Calculated properties

| formula | case | method | remark | result |
|---|---|---|---|---|
| tetragonal AgGaS₂(101)/perovskite CaSnO₃(010) interface | - | r²SCAN+rVV10 | - | work of interfacial separation 1.16 J/m^2; shortest interfacial contact distance 1.89 Å; interface dipole 1.01 eV |
| Rh(001)/Ru-terminated RuSi(111) stack | - | r²SCAN+rVV10 | - | vertical distance across the interface 1.83 Å |
| amorphous Mg0.7Al0.3O1.15 on GaN | - | r²SCAN with hybrid band edges | a learned potential made the glass | valence-edge offset (barrier for holes) 1.498 eV |
| tetragonal CuGaSe₂(110) covered by cubic ZnS(110) | - | r²SCAN+rVV10 with dielectric-dependent hybrid r²SCAN band edges | - | valence band offset E_v(ZnS) − E_v(CuGaSe₂) -1.62 eV |
| Ti₂Cu₃/GaAs(110) | - | DFT (r2SCAN) | - | interfacial energy σ 0.18 J/m^2 |
| cubic InP(100) covered by tetragonal Ba₂SnO₄(001) | - | r²SCAN+rVV10 with HSE06 band edges | - | valence band offset E_v(Ba₂SnO₄) − E_v(InP) -1.94 eV; conduction band offset E_c(Ba₂SnO₄) − E_c(InP) 1.10 eV |
| amorphous HfSiO₄ with a Ta₃Ir overlayer | - | DFT (r2SCAN) | a learned potential made the glass | metal work function after separation from the dielectric 4.051 eV; unrelaxed W_ad 2.216 J/m^2 |
| Mg(0001)/Ta-terminated TaB₂(0001) stack | - | r²SCAN+rVV10 | - | work of separation (WoS) 3.08 J/m^2; W_ad (capped at 2γ_metal) 1.33 J/m^2; contact angle θ 0 degrees; vertical distance across the interface 2.43 Å |
| L12 NbIr₃(100)/tetragonal Mn₂Au(001) interface | - | r²SCAN+rVV10 | - | work of interfacial separation 3.96 J/m^2; shortest interfacial contact distance 2.38 Å; ΔΦ (NbIr₃ relative to Mn₂Au) 0.92 eV |
| orthorhombic Nb₂C(011)/fcc Pt(100) interface | - | r²SCAN+rVV10 | - | work of interfacial separation 4.93 J/m^2; shortest interfacial contact distance 2.07 Å; ΔΦ (Nb₂C relative to Pt) -1.94 eV |
| Te substituting for N at the TiN(111)/GaN(101̄0) interface | 0.76×10¹⁴ cm⁻² | DFT (r2SCAN) | the contact is strongly strained; the reference site may not be converged; an idealized interface; this method failed its lab check on Si and Ge | E(solute at interface) − E(solute in bulk GaN) -2.15 eV; E(solute at interface) − E(solute in bulk TiN) -4.79 eV |
| cubic YB₁₂(111) on top of rhombohedral Al₄C₃(0001) | - | r²SCAN+rVV10 with HSE06 band edges | this method failed a lab check: a barrier's change between two metals on one substrate | n-type Schottky barrier height 1.05 eV; p-type Schottky barrier height 1.10 eV |
| Sr₅Si₃/Si(100), with segregated Au | - | DFT (r2SCAN) | - | interfacial energy σ -0.05 J/m^2 |
| orthorhombic GeSe(001)/orthorhombic Y₃TaO₇(100) interface | - | r²SCAN+rVV10 | - | work of interfacial separation 1.11 J/m^2; shortest interfacial contact distance 1.87 Å; interface dipole 2.62 eV |
| MoNi₄/ZnS(110) | - | r²SCAN with HSE06 band edges | this method failed its lab check | n-type Schottky barrier height 1.41 eV; p-type Schottky barrier height 1.95 eV |
| cubic InP(110) covered by tetragonal CdGeAs₂(110) | - | r²SCAN+rVV10 with dielectric-dependent hybrid r²SCAN band edges | not checked against measurements | valence band offset E_v(CdGeAs₂) − E_v(InP) 0.48 eV; conduction band offset E_c(CdGeAs₂) − E_c(InP) -0.60 eV |